DFT results

Cu_i in monoclinic HfO2 in P2_1/c, no. 14 (charge 0, spin 1/2, about C1 symmetry, nucleus: Hf with 7 O at 2.05 to 2.24 Å, 4.83 Å from the atom with the most spin) was studied in PBEsol on HSE06 geometries (remark: hardly checked against measurements for such a metal; this charge is never the stable one; the orbital term is left out, and may be large; the isotropic part lacks core polarization), where its isotropic hyperfine coupling constant of ¹⁷⁷Hf equals 23.6 MHz and its ¹⁷⁷Hf dipolar HFC A_dip (A∥ = A_iso + 2A_dip) equals -0.73 MHz.